Computed values

compound	space group	case	functional	spin population summed over all O atoms [electrons]	spin population summed over all S atoms [electrons]	spin population summed over all Si atoms [electrons]	spin population summed over all Sn atoms [electrons]
alpha-quartz SiO2	P3221	S on O's site next to Sn on Si's site, charge +3, spin 1/2, about C1 symmetry	r2SCAN on HSE06 geometries	0.38	0.62	0.00	0.00